Computed values

crystal & symmetry & method & volume [Å3/atom] \\
\hline
ScCuIn & P63/mmc & PET-OMat-S (machine-learned potential) & 19 \\